Calculated properties

Q: What does r2SCAN+rVV10 give for Y3PTe2 (space group P-3m1)?
A: The elastic constant (C11) is 130 GPa, the elastic constant (C12) is 35.7 GPa, the elastic constant (C13) is 55.4 GPa, the elastic constant (C33) is 107 GPa, the elastic constant (C44) is 59.6 GPa and the elastic constant (C14) is 23.4 GPa.

Q: What does r2SCAN + SOC give for AlCa₂O₆Sb (space group P2₁/c, no. 14)?
A: The valence spin splitting is 0.00 meV, the valence spin splitting coefficient α is 0.00 eV Å, the conduction spin splitting is 0.00 meV and the conduction spin splitting coefficient α is 0.00 eV Å.

Task: estimate the r²SCAN result for La2NbO5 (space group I4/m).
Answer: shear modulus 55.1 GPa, Young's modulus 145 GPa, Poisson ratio 0.31, density 5.99 g/cm³, hydrostatic bulk modulus 128 GPa and universal anisotropy index 0.57

Q: What does r2SCAN+U give for RbTlNpF6 (space group P-31c)?
A: The site moments (Np) is 2.58 μB.

Q: What does r²SCAN give for CdCs₂Sn (space group Cmcm, no. 63)?
A: The field gradient Vzz (Cs) is -4.05 ×10²¹ V/m², the field gradient's asymmetry (Cs) is 0.17, the quadrupole coupling size (Cs) is 0.336 MHz, the highest NQR line (Cs) is 0.072 MHz, the field gradient Vzz (Cd) is -24.8 ×10²¹ V/m² and the field gradient's asymmetry (Cd) is 0.31.

Q: What does HSE give for AlGaS₃ (space group Pnma, no. 62)?
A: The theoretical least direct gap is 3.83 eV and the theoretical band gap with spin-orbit coupling is 3.81 eV.

Task: estimate the r2SCAN+U result for Fe₅O₁₂Sm₃ garnet.
Answer: volume 12.3 Å³/atom

Q: What does r²SCAN give for HfRhGe (space group Pnma)?
A: The mean Bader charge (Hf) is 1.67 e, the mean Bader charge (Rh) is -1.01 e and the mean Bader charge (Ge) is -0.66 e.

Q: What does r²SCAN give for Sc2HfRu3 (space group P4/mmm)?
A: The unscreened plasma energy of free electrons is 6.51 eV, the lowest plasmon is 11.85 eV, the sunlight absorbed by an opaque piece is 44 %, the daylight through a 10 nm film is 27 %, the width of hyperbolic range is 0.00 eV and the mean interband ε2 from 800 to 2500 nm is 9.5.

Q: What does r2SCAN+rVV10 give for CuK₄O₂RbSe (space group P4/mmm, no. 123)?
A: The field gradient Vzz (Rb) is -9.02 ×10²¹ V/m², the field gradient's asymmetry (Rb) is 0.00, the quadrupole coupling size (Rb) is 29.1 MHz, the highest NQR line (Rb) is 14.6 MHz, the field gradient Vzz (K) is -5.71 ×10²¹ V/m² and the field gradient's asymmetry (K) is 0.09.

Task: estimate the r²SCAN result for FeNiPt2 (space group P4/mmm).
Answer: mean Bader basin volume (Fe) 9.6 Å³, mean Bader basin volume (Ni) 10.4 Å³ and mean Bader basin volume (Pt) 17.1 Å³

Q: What does r²SCAN give for AlCTi₂V (space group P4/mmm, no. 123)?
A: The volume is 13.9 Å³/atom.

Q: What does r²SCAN give for Cu₂NiP (space group R3m, no. 160)?
A: The absorption of a small sphere in water (400 to 700 nm) is 20 μm²/μm³ and the absorption of a small sphere in water (700 to 1350 nm) is 4.7 μm²/μm³.

Q: What does r2SCAN+rVV10 shifted to the HSE06 gap give for CaF₁₂P₂ (space group P-4m2, no. 115)?
A: The onset of direct absorption at 1 per μm is 10.94 eV, the theoretical onset above band gap is 0.60 eV, the onset of direct absorption at 10 per μm is 11.32 eV, the direct absorption at 589 nm is 0.00 per μm and the efficiency of an ideal solar cell 0.5 μm thick by direct absorption is 0.0 %.

Task: estimate the r²SCAN result for Ca3AlN3 (space group Cmcm).
Answer: electron density of states mass 0.26 m_e, effective density of conduction states at 300 K 3.3e+18 per cm³, distance to the next conduction band 1.28 eV, hole mass 1.1 m_e, hole density of states mass 1.4 m_e and effective density of valence states at 300 K 4e+19 per cm³

Q: What does r²SCAN give for CuO₆RhSr₂ (space group I4/m, no. 87)?
A: The absorption of a small sphere in water (400 to 700 nm) is 22 μm²/μm³ and the absorption of a small sphere in water (700 to 1350 nm) is 9.2 μm²/μm³.